Compound	Symmetry	Theory	Crystal density [g/cc]	Energy relative to the most stable decomposition products [meV/atom]	Cohesive energy [eV atom⁻¹]
Rb2TeO3	P-3	r²SCAN	4.18	-108	3.66